Oxygen-site nitrogen next to oxygen-site fluorine in rutile germanium oxide (P42/mnm, #136) was studied in PBE0 (remark: F_O–N_O(+4) may not be converged), where its binding energy for F_{O}^{+} + N_{O}^{3+} ⇌ (F_{O}-N_{O})^{4+} (> 0 is attractive) equals -0.48 eV. Within r2SCAN, double perovskite Ba2ZnMoO6(110) (2 O termination above Ba2ZnMoO2) is found to have a Δz of surface O (positive away from the slab center) of -0.09 Å.